Calculated properties

We ran HSE06 on In2Al5As6Sb (R3m, no. 160) and found that its calculated smallest valence-to-conduction band gap at the same k-point is 0.382 eV.

We ran HSE06 on La2Ir4GaSi3 (P-4m2, no. 115) and found that its calculated band gap is 0.00 eV.